K2SO3 (11-22) [P-3m1]; DFT (r2SCAN); surface energy 0.37 J/m2
MnMo17N36 [Cm]; hybrid DFT (HSE06); computed band gap 0.30 eV
K2SiSe4 [C2/m]; hybrid DFT (HSE06); computed least direct gap 2.61 eV; computed band gap with spin-orbit coupling 2.45 eV
Cu3NbO4 [I-42m]; DFT (r2SCAN); volume 12.3 Å³/atom